Calculated properties

Chlorine on the oxygen site in Sc6WO12 [R-3, #148] (18f site at (0.02, 0.18, 0.88), most favorable growth conditions for the defect) was studied in r²SCAN with HSE06 band edges (remark: further charges may be stable), where its formation energy with Fermi level in mid gap equals 0.96 eV.
Gd on Hf's site in HfO2 [Pca21] (in the growth that favours it most) was studied in r²SCAN with HSE06 band edges, where its formation energy with Fermi level in mid gap equals -0.22 eV.
Within r²SCAN with HSE06 band edges, the zinc self-interstitial in zinc tungsten oxide (ZnWO4) [P2/c, #13] (at the allowed chemical potentials that minimize its formation energy) is found to have a formation energy with Fermi level in mid gap of -0.21 eV.
Within r²SCAN with HSE06 band edges, scandium on the hafnium site in Hf2(CN2)N2 [P-3m1, #164] (in equilibrium with the host's decomposition products) is found to have a formation energy with Fermi level in mid gap of 0.58 eV.
Within r²SCAN with HSE06 band edges, a tungsten-on-zirconium antisite defect in Fr2ZrW3O12 [C2, #5] (at the allowed chemical potentials that minimize its formation energy) (remark: further charges may be stable) is found to have a formation energy with Fermi level in mid gap of -3.17 eV.
Within r²SCAN+rVV10 with HSE06 band edges, an iodine-on-oxygen antisite defect in Rb2K2OI2 [I4/mmm, #139] (at the allowed chemical potentials that minimize its formation energy) (remark: further charges may be stable) is found to have a formation energy with Fermi level in mid gap of 1.27 eV.
Within r²SCAN+rVV10 with HSE06 band edges, F on O's site in ZrOTe [P4/nmm] (in the growth that favours it most) (remark: further charges may be stable) is found to have a formation energy with Fermi level in mid gap of 0.47 eV.
Within r²SCAN+rVV10 with HSE06 band edges, a fluorine-on-bismuth antisite defect in BaMgBiF [P4/nmm, #129] (at the allowed chemical potentials that minimize its formation energy) (remark: further charges may be stable) is found to have a formation energy with Fermi level in mid gap of 1.69 eV.
Within r²SCAN with HSE06 band edges, chlorine on the oxygen site in barium metatantalate (BaTa2O6) [P-31m, #162] (at the allowed chemical potentials that minimize its formation energy) (remark: further charges may be stable) is found to have a formation energy with Fermi level in mid gap of 0.25 eV.
Within r²SCAN with HSE06 band edges, La on Ba's site in Ba4Zr3O10 [I4/mmm] (site 4e at 0 0 0.3, in the growth that favours it most) (remark: further charges may be stable) is found to have a formation energy with Fermi level in mid gap of -1.21 eV.
Praseodymium on the barium site in Ba2ZnSi2O7 [C2/c, #15] (at the allowed chemical potentials that minimize its formation energy) was studied in r²SCAN with HSE06 band edges (remark: further charges may be stable), where its formation energy with Fermi level in mid gap equals 0.08 eV.
Within r²SCAN with HSE06 band edges, Ta on W's site in Ba3W2O9 [R-3c] (in the growth that favours it most) is found to have a formation energy with Fermi level in mid gap of 0.40 eV.
Mn on In's site in Sr2In2O5 [C2/m] (in the growth that favours it most) was studied in r²SCAN with HSE06 band edges (remark: further charges may be stable), where its formation energy with Fermi level in mid gap equals 0.64 eV.
Within r²SCAN with HSE06 band edges, a chromium-on-magnesium antisite defect in magnesium chromate(VI) (MgCrO4) [Cmcm, #63] (in equilibrium with the host's decomposition products) is found to have a formation energy with Fermi level in mid gap of 0.36 eV.
Within r²SCAN with HSE06 band edges, Mg on Sc's site in pyrochlore Sc2Si2O7 [Fd-3m] (in the growth that favours it most) (remark: further charges may be stable) is found to have a formation energy with Fermi level in mid gap of -0.40 eV.
Molybdenum on the arsenic site in zinc pyroarsenate (Zn2As2O7) [C2/c, #15] (8f site at (0.07, 0.48, 0.87), most favorable growth conditions for the defect) was studied in r²SCAN with HSE06 band edges, where its formation energy with Fermi level in mid gap equals -0.11 eV.
Within r²SCAN with HSE06 band edges, the boron self-interstitial in CaB4S7 [Pmn2_1, #31] (at the allowed chemical potentials that minimize its formation energy) (remark: further charges may be stable) is found to have a formation energy with Fermi level in mid gap of 3.17 eV.
Within r²SCAN+rVV10 with HSE06 band edges, oxygen on the tellurium site in 2H-molybdenum(IV) telluride (at the allowed chemical potentials that minimize its formation energy) is found to have a formation energy with Fermi level in mid gap of 1.17 eV.
Within r²SCAN with HSE06 band edges, Ca on Bi's site in CaBi2Ta2O9 [Cmc21] (in the growth that favours it most) is found to have a formation energy with Fermi level in mid gap of 0.19 eV.
Al on Hf's site in HfSiO4 [I41/amd] (in the growth that favours it most) was studied in r²SCAN with HSE06 band edges, where its formation energy with Fermi level in mid gap equals 1.28 eV.
A tin-on-hafnium antisite defect in HfSnO4 [Cmmm, #65] (at the allowed chemical potentials that minimize its formation energy) was studied in r²SCAN with HSE06 band edges, where its formation energy with Fermi level in mid gap equals 0.02 eV.
Gd on Sb's site in CuScSb2S5 [Cmc21] (site 4a at 0 0.35 0.78, in the growth that favours it most) was studied in r²SCAN+rVV10 with HSE06 band edges, where its formation energy with Fermi level in mid gap equals 0.26 eV.
Manganese on the scandium site in CaSc2TiO6 [R3, #146] (3a site (0, 0, 0.22), most favorable growth conditions for the defect) was studied in r²SCAN with HSE06 band edges (remark: further charges may be stable), where its formation energy with Fermi level in mid gap equals 0.06 eV.
Within r²SCAN with HSE06 band edges, the tellurium self-interstitial in Be5Te3Se2 [I-4m2, #119] (at the allowed chemical potentials that minimize its formation energy) is found to have a formation energy with Fermi level in mid gap of 3.47 eV.
Interstitial H in rhombohedral BaTiO3 [R3m] (in the growth that favours it most) was studied in r²SCAN with HSE06 band edges (remark: further charges may be stable), where its formation energy with Fermi level in mid gap equals 0.46 eV.
Within r²SCAN with HSE06 band edges, promethium on the strontium site in Sr4Bi2O9 [P2_1/c, #14] (defect on 4e at 0.16, 0.0, 0.67, at the chemical potentials of the phases the host would decompose to) (remark: further charges may be stable) is found to have a formation energy with Fermi level in mid gap of -0.73 eV.
Within r²SCAN with HSE06 band edges, chlorine on the oxygen site in HgCd2O3 [R-3m, #166] (Wyckoff site 3b, x = 0, y = 0, z = 0.5, at equilibrium with the host's decomposition phases) (remark: further charges may be stable) is found to have a formation energy with Fermi level in mid gap of 0.43 eV.
Fluorine on the oxygen site in Mg2OSe [Pmmn, #59] (at the allowed chemical potentials that minimize its formation energy) was studied in r²SCAN with HSE06 band edges, where its formation energy with Fermi level in mid gap equals 0.05 eV.
The barium self-interstitial in BaBi2O6 [P-31m, #162] (in equilibrium with the host's decomposition products) was studied in r²SCAN with HSE06 band edges (remark: further charges may be stable), where its formation energy with Fermi level in mid gap equals 0.42 eV.
Within r²SCAN with HSE06 band edges, the strontium self-interstitial in BaSrO2 [R-3m, #166] (at the allowed chemical potentials that minimize its formation energy) (remark: further charges may be stable) is found to have a formation energy with Fermi level in mid gap of 1.31 eV.
Within r²SCAN with HSE06 band edges, aluminum on the titanium site in PbTi2O6 [C2/m, #12] (in equilibrium with the host's decomposition products) is found to have a formation energy with Fermi level in mid gap of 1.15 eV.
Within r²SCAN+rVV10 with HSE06 band edges, Gd on Cd's site in CdZnTe2 [P3m1] (in the growth that favours it most) is found to have a formation energy with Fermi level in mid gap of 1.27 eV.